Computed values

- ordered Hf0.5Zr0.5InN2 (space group Imma): optB88-vdW (remark: doubtful: it includes the strain energy of another functional's geometry) HfInN2–ZrInN2 mixing energy (P4/nmm endmembers as reference) -1.575 meV/atom